DFT results

adsorbed manganese cluster of 3 atoms on clean TaC(100), unreacted with the surface by RPBE (remark: the same calculation in r2SCAN+rVV10 missed its lab check; its magnetic state differs between methods) -> E(heaped or upright) − E(flat-lying) 0.44 eV
a 4-atom Zn cluster on θ-TaN(0001), with a full layer of NH in the places of the next N, unreacted with the surface by r2SCAN+rVV10 (remark: this method missed its lab check; a larger cell may hold a lower, longer shape; the program warned about an electronic state; the slab's magnetism may be an artefact; an idealized termination) -> E(heaped or upright) − E(flat-lying) -0.82 eV
adsorbed tungsten cluster of 4 atoms on clean monoclinic WO<sub>3</sub>(001), unreacted with the surface by r2SCAN+rVV10 (remark: this method missed its lab check; may include a change of the surface itself; an atom lies within the surface; rests on an intact structure that is metastable against reacting with the surface) -> E(heaped or upright) − E(flat-lying) 0.33 eV
Mn_4/β-Si<sub>3</sub>N<sub>4</sub>(10-10) with surface NH<sub>2</sub> and NH densities of 4.5 and 4.5 nm⁻², respectively, unreacted with the surface by r2SCAN+rVV10 (remark: this method missed its lab check; may include a change of the surface itself; its magnetic state differs between methods; the flat form isn't level) -> E(heaped or upright) − E(flat-lying) -0.33 eV
a 5-atom Fe cluster on bare RuAl(110), unreacted with the surface by GGA-PBEsol (remark: the same calculation in r2SCAN+rVV10 missed its lab check; its magnetic state differs between methods) -> E(heaped or upright) − E(flat-lying) 0.99 eV
Fe_6/TiO<sub>2</sub>(110) (rutile, clean surface), unreacted with the surface by HSE06+D3(BJ)//r2SCAN+rVV10 (remark: the same calculation in r2SCAN+rVV10 missed its lab check; the program warned about an electronic state; depends on the slab's thickness; the flat form isn't level) -> E(heaped or upright) − E(flat-lying) -0.02 eV
cluster of 6 In atoms on a MoSe<sub>2</sub> monolayer, unreacted with the surface by rev-vdW-DF2 (remark: the same calculation in r2SCAN+rVV10 missed its lab check; a larger cell may hold a lower, longer shape) -> E(heaped or upright) − E(flat-lying) -0.09 eV
6-atom Zn cluster on CH<sub>3</sub>-terminated Si(111), with one CH<sub>3</sub> per top-layer Si atom, unreacted with the surface by HSE06+D3(BJ)//r2SCAN+rVV10 (remark: the same calculation in r2SCAN+rVV10 missed its lab check; may include a change of the surface itself; a larger cell may hold a lower, longer shape) -> E(heaped or upright) − E(flat-lying) -0.17 eV
Ni_3/1T-PtSe<sub>2</sub> (monolayer), unreacted with the surface by r2SCAN+rVV10 (remark: this method missed its lab check; rests on an intact structure that is metastable against reacting with the surface) -> E(heaped or upright) − E(flat-lying) 0.47 eV
cluster of 6 Mg atoms on Ir(111), unreacted with the surface by r2SCAN+rVV10 (remark: this method missed its lab check) -> E(heaped or upright) − E(flat-lying) 1.37 eV
2-atom Re cluster on α-cristobalite SiO<sub>2</sub>(101) at 4.9 F nm⁻², unreacted with the surface by HSE06+D3(BJ)//r2SCAN+rVV10 (remark: the same calculation in r2SCAN+rVV10 missed its lab check; may include a change of the surface itself; rests on an intact structure that is metastable against reacting with the surface) -> E(heaped or upright) − E(flat-lying) -0.11 eV
Fe_4/1T-HfS<sub>2</sub> (monolayer), unreacted with the surface by GGA-PBEsol (remark: the same calculation in r2SCAN+rVV10 missed its lab check) -> E(heaped or upright) − E(flat-lying) 1.62 eV
adsorbed niobium cluster of 4 atoms on clean monoclinic HfO<sub>2</sub>(-111), unreacted with the surface by rev-vdW-DF2 (remark: the same calculation in r2SCAN+rVV10 missed its lab check) -> E(heaped or upright) − E(flat-lying) 0.34 eV
a 3-atom Mn cluster on TiN(111), with a full layer of O in the places of the next N, unreacted with the surface by r2SCAN+rVV10 (remark: this method missed its lab check; an idealized termination) -> E(heaped or upright) − E(flat-lying) 0.80 eV